1. hexagonal Nb<sub>2</sub>HSe<sub>4</sub> [#187]: r2SCAN total magnetic moment per atom 0.13 Bohr magnetons per atom
2. MnP-type PtGe [Pnma]: r2SCAN total magnetic moment per atom 0.00 Bohr magnetons per atom
3. Mo5GeB2 [I4/mcm]: r2SCAN+rVV10 total magnetic moment per atom 0.00 Bohr magnetons per atom
4. rhombohedral CsPt<sub>2</sub>Ga [#166]: PBE total magnetic moment per atom 0.00 Bohr magnetons per atom
5. trigonal Bi<sub>2</sub>MnO<sub>6</sub> [#149]: r2SCAN total magnetic moment per atom 0.00 Bohr magnetons per atom
6. cubic Co<sub>5</sub>Ir<sub>3</sub>P<sub>4</sub> [#215]: PBE total magnetic moment per atom 0.00 Bohr magnetons per atom
7. rhombohedral K<sub>3</sub>Cu<sub>3</sub>Sb<sub>2</sub> [#166]: r2SCAN+rVV10 total magnetic moment per atom 0.00 Bohr magnetons per atom
8. La2Rh3Bi [R-3m]: r2SCAN+rVV10 total magnetic moment per atom 0.00 Bohr magnetons per atom
9. tetragonal AcInGe [#109]: r2SCAN total magnetic moment per atom 0.00 Bohr magnetons per atom
10. fcc LaH<sub>3</sub>: r2SCAN+rVV10 total magnetic moment per atom 0.00 Bohr magnetons per atom
11. Zr2FeCo [Fm-3m]: r2SCAN total magnetic moment per atom 0.32 Bohr magnetons per atom
12. triclinic Rb<sub>4</sub>SnO<sub>4</sub> [#2]: r2SCAN total magnetic moment per atom 0.00 Bohr magnetons per atom